Computed values

At the SevenNet-l3i5 (machine-learned potential) level, orthorhombic CuNi₂Ge₂ (Pmma) shows a shear modulus (Hill average) of 44.07 GPa, a Young's modulus (Hill average) of 119.8 GPa, a highest zone-centre vibration of the computed cell of 308.5 cm⁻¹, a Poisson's ratio (Hill average) of 0.360, a longitudinal speed of sound in a polycrystal of 4.954 km/s and a transverse speed of sound in a polycrystal of 2.319 km/s.

At the DFT-PBEsol level, MnCoPdNi (Pmmm) shows a density of states within about 0.4 eV of the Fermi level of 1.216 states/eV per atom, a spin polarisation near the Fermi level of -8.27 % and a largest spin moment on one atom of 3.129 μB.

At the PBE0@PBE level, a 2D form of HfSe₂ (parallel-stacked bilayer, Se on top of Hf) shows an electron affinity of 4.47 eV.

At the DFT-r2SCAN level, a 2D form of ZrSSe (parallel-stacked bilayer, Se on top of Zr) (remark: doubtful) shows an ionization potential of 5.90 eV.